C_B-doped cubic BN (F-43m) at 1.56% B-site occupancy (1.3×10^21 cm^-3), neutral dopants in a periodic supercell, lattice constants fixed at the undoped r2SCAN values, 3m site symmetry, without SOC by LAK on r2SCAN geometries (remark: not checked against measurements) => calculated mean energy of the majority-spin C p level in the gap (above the valence band edge) 3.49 eV, calculated bottom of the majority-spin C p level in the gap (above the valence band edge) 3.31 eV, calculated top of the majority-spin C p level in the gap (above the valence band edge) 3.56 eV, filling of the majority-spin C p level in the gap 100 %, share on C of the majority-spin C p level in the gap 46 %